[DFT (LDA)] (110)-oriented WCr surface (Pm-3m), d_slab = 8.5 Å (remark: doubtful: it includes the strain energy of another functional's geometry): surface energy = 3.65 J/m²
[DFT-PBEsol] RbNaTeBr6 (P312), (11-20) surface, 3.7 Å film: surface energy = 0.24 J/m²
[DFT (r2SCAN)] Gd₂CuO₄ (gadolinium cuprate) (I4/mmm), (100) surface, d_slab = 3.9 Å (remark: doubtful: it includes the strain energy of another functional's geometry): surface energy = 1.24 J/m²
[mBEEF] (001)-oriented Ti₂NbPd₈ surface (C2/m), d_slab = 12.0 Å (remark: doubtful: it includes the strain energy of another functional's geometry): surface energy = 1.71 J/m²
[DFT-PBEsol] (110)-oriented Rh₈Sn surface (I4/mmm), d_slab = 11.5 Å: surface energy = 2.73 J/m²
[PET-OMAD-S (machine-learned potential)] (010)-oriented HfW₂RuO₈ surface (Cmm2), d_slab = 10.3 Å: surface energy = 1.02 J/m²
[GAM] (010)-oriented NaBi₂NbO₆ surface (P2₁/c), d_slab = 6.0 Å (remark: doubtful: it includes the strain energy of another functional's geometry): surface energy = 0.32 J/m²
[r2SCAN+SOC] PbS₂ (lead(IV) sulfide) (Pa-3), (110) surface, d_slab = 9.7 Å (remark: doubtful: it includes the strain energy of another functional's geometry): surface energy = 0.25 J/m²
[DFT-PBEsol] (10-10)-oriented Sc₂Hf₃N₄ surface (P-3m1), d_slab = 8.3 Å: surface energy = 2.90 J/m²
[DFT (r2SCAN)] (110)-oriented Ni₄Si surface (I4/m), d_slab = 3.8 Å: surface energy = 2.70 J/m²
[hybrid DFT (HSE06)] (11-20)-oriented Ti₂InN MAX phase surface, d_slab = 4.6 Å (remark: doubtful: it includes the strain energy of another functional's geometry): surface energy = 1.83 J/m²
[DFT-PBEsol] KMnCl3 (P4/mbm), (100) surface, 6.9 Å film (remark: not the ground state): surface energy = 0.14 J/m²
[hybrid DFT (HSE06)] (010)-oriented CoSn₄ surface (Ccce), d_slab = 23.0 Å (remark: doubtful: it includes the strain energy of another functional's geometry): surface energy = 0.60 J/m²
[DFT (r2SCAN)] Sr3Cu2In4 (C2/m), (110) surface, 8.6 Å film (remark: doubtful: the cells may differ in a second way, such as a distortion that only some of them made, so their differences needn't come from the stated change): surface energy = 0.69 J/m²
[HSEsol] Ag2CuSnSe4 (I-4), (100) surface, 11.7 Å film (remark: doubtful: it includes the strain energy of another functional's geometry): surface energy = 0.47 J/m²
[DFT-PBEsol] (010)-oriented CuCdGaS₃ surface (Cm), d_slab = 5.7 Å: surface energy = 0.49 J/m²
[DFT-PBEsol] (10-10)-oriented ScNi₂Sb surface (P6₃/mmc), d_slab = 3.6 Å: surface energy = 2.01 J/m²
[r2SCAN+SOC] (110)-oriented MgIrRhAl surface (F-43m), d_slab = 4.3 Å (remark: doubtful: it includes the strain energy of another functional's geometry): surface energy = 2.07 J/m²
[MS0] LaCoPO (lanthanum cobalt oxyphosphide) (P4/nmm), (100) surface, d_slab = 9.7 Å (remark: doubtful: it includes the strain energy of another functional's geometry): surface energy = 1.02 J/m²
[hybrid DFT (HSE06)] (001)-oriented scheelite scandium vanadate surface, d_slab = 7.9 Å: surface energy = 0.52 J/m²
[DFT-PBEsol] (010)-oriented SrH₂PbO₂Br₂ surface (Cm), d_slab = 4.0 Å: surface energy = 0.31 J/m²
[MACE-MPA-0 (machine-learned potential)] BaIn2Te4 (P4/nbm), (101) surface, 10.9 Å film: surface energy = 0.32 J/m²
[DFT (r2SCAN)] NaFeP (P4/nmm), (100) surface, 11.3 Å film (remark: doubtful): surface energy = 0.63 J/m²
[HISS] (001)-oriented ScPdP surface (Pnma), d_slab = 11.2 Å (remark: doubtful: it includes the strain energy of another functional's geometry): surface energy = 1.94 J/m²
[SevenNet-0 (machine-learned potential)] (10-10)-oriented Hf₂CrB₆ surface (P6/mmm), d_slab = 18.4 Å: surface energy = 2.86 J/m²
[DFT-PBEsol] (100)-oriented BaCuSe₂ surface (P4/nmm), d_slab = 9.1 Å: surface energy = 0.56 J/m²
[PET-OMAD-S (machine-learned potential)] (110)-oriented WPt₃Cu₂ surface (P4/mmm), d_slab = 3.9 Å: surface energy = 2.33 J/m²
[HISS] (10-10)-oriented ZrTa₂ surface (P6₃/mmc), d_slab = 14.4 Å (remark: doubtful: it includes the strain energy of another functional's geometry): surface energy = 2.05 J/m²
[DFT (r2SCAN)] (110)-oriented CdZnS₂ surface (I-42d), d_slab = 4.0 Å: surface energy = 0.41 J/m²
[hybrid DFT (HSE06)] α-V2O5 (Pmmn), (100) surface, 3.5 Å film: surface energy = 0.33 J/m²
[SG4] (101)-oriented W₅RuIr₄ surface (P4/mmm), d_slab = 10.9 Å (remark: doubtful: it includes the strain energy of another functional's geometry): surface energy = 3.76 J/m²
[r2SCAN+SOC] Sc6PdSi2 (P-62m), (10-10) surface, 6.3 Å film (remark: doubtful: it includes the strain energy of another functional's geometry): surface energy = 1.26 J/m²